Calculated properties

When the (11-20) Au1 Ir1 Sn2 Zr2 surface (R3m) (4.5 Å film) is calculated with LDA, the ionization potential (IP) is 4.2 eV.
When the (100) Cu2Sb-type manganese aluminum germanide surface (P4/nmm) (5.8 Å film) is calculated with LDA, the mean density of states in a window of roughly ±0.2 eV centred on EF is 0.834 states/eV per atom, the spin polarisation near the Fermi level is -26.28 % and the maximum local spin moment is 2.934 Bohr magnetons.
When the (100) tetragonal diplatinum silicide surface (5.9 Å film) is calculated with GGA-PBEsol, the mean distance to the closest neighbouring atom is 2.417 Å, the film thickness measured between the outermost atomic centers is 3.933 Å and the shortest nearest-neighbor distance is 2.407 Å.
We ran GGA-PBEsol on a neutral missing indium atom (VIn) in Ga1 In3 N4 (P-43m) (32-atom cell) and found that its mean outward relaxation of the nearest neighbours around the defect is 0.175 Å and its maximum atomic displacement in the host lattice is 0.181 Å.
When the (010) surface of MgCd3S2Se2 (Cm) (10.5 Å film) is calculated with GGA-PBEsol, the mean distance to the closest neighbouring atom is 2.491 Å, the film thickness measured between the outermost atomic centers is 9.010 Å and the shortest nearest-neighbor distance is 2.387 Å.
We ran PET-OMat-S (machine-learned potential) on the (100) Cd2 Se1 Te1 surface (Pmn2_1) (6.7 Å film) and found that its E_surf is 0.2 J m⁻².
When a neutral V-on-W antisite (site 2 of 3) in W3VS8 (Pmm2) (24-atom cell) is calculated with PBE+D3(BJ), the mean outward relaxation of the nearest neighbours around the defect is -0.052 Å and the maximum atomic displacement in the host lattice is 0.053 Å.
When bismuth-site tin (SnBi) (next to 6 Se) in Bi2 Sb2 Se3 Te3 (Cm) (1 in 6) is calculated with PBE+D3(BJ), the substitution energy is 0.1 eV.
We ran r2SCAN+rVV10 on a 2D slab of chromium sulfide bromide (CrSBr) (Pmmn) (2 layers) and found that its conduction band minimum below the vacuum level is 5.5 eV.
We ran HSE on the (11-20) As1 Cl1 Mg2 surface (R3m) (8.7 Å film) and found that its conduction band minimum below the vacuum level is 4.1 eV.
When Na3SbO4 (P2/c) is calculated with GGA-PBE, the avg. distance from Sb to its 6 NNs is 2.056 Å.
When NaLiTaNbO6 (R3) is calculated with RPBE (remark: doubtful: it includes the strain energy of another functional's geometry), the ΔH_mix relative to Li2TaNbO6 (R3) and Na2TaNbO6 (R3) is 14.81 meV per atom.
We ran RPBE on lonsdaleite-type tin (remark: doubtful) and found that its mean density of states in a window of roughly ±0.2 eV centred on EF is 0.034 states/eV per atom.
We ran HSE06@PBE on NaInF4 (R-3m) and found that its theoretical Eg (direct) is 6.337 eV.
We ran r²SCAN on Pt2Sn3 (P63/mmc) and found that its mean density of states in a window of roughly ±0.4 eV centred on EF is 0.268 states/eV per atom.
We ran GGA-PBE on the (111) L12 PtNi3 surface (Pm-3m) (10.6 Å film) and found that its vacuum work function is 5.2 eV.
We ran PBE+D3(BJ) on Mo4 S5 Te3 (P1) and found that its theoretical width of the largest electronic gap close to EF is 0.603 eV and its theoretical energy of the lowest unoccupied state relative to the highest occupied state is 0.603 eV.
We ran rev-vdW-DF2 on a 2D slab of GST124 (GeSb2Te4) (R3m) (2 layers) (remark: doubtful) and found that its vacuum work function is 5.3 eV.
When N substituting for O (4-fold site) in Sr2HfTiO6 (I4/m) (1 in 24) is calculated with GGA-PBE, the total spin moment per cell is 1 Bohr magnetons and the maximum local spin moment is 0.555 Bohr magnetons.
When a (001)-cut slab of aluminum arsenide (AlAs) (about 8 Å thick, with B for the outermost Al) is calculated with GGA-PBEsol, the mean distance to the closest neighbouring atom is 2.303 Å, the thickness excluding van der Waals radii is 4.954 Å and the nearest-neighbor distance between a substituted site and the rest of the film is 2.128 Å.
When the (010) surface of SrCa3O4 (C2/m) (5.2 Å film) is calculated with MACE-MPA-0+D3(BJ) (machine-learned potential), the E_surf is 1.7 J m⁻².
We ran CHGNet 0.3.0 (machine-learned potential) on B2 Co1 Fe3 (Fmm2) and found that its mean atomic volume is 9 Å³ per atom.
We ran PBE0@PBE on the (010) Al3 B1 P4 surface (Cm) (9.3 Å film) and found that its conduction band minimum below the vacuum level is 3.4 eV.
We ran LDA on S4 Se4 Ta1 W3 (P3m1) and found that its mean density of states in a window of roughly ±0.4 eV centred on EF is 0.194 states/eV per atom.